Computed values

Task: estimate the r²SCAN result for Ba6Ga2O in P21/c (remark: the magnetic order is undecided).
Answer: magnetic moment per atom 0.1 μB/atom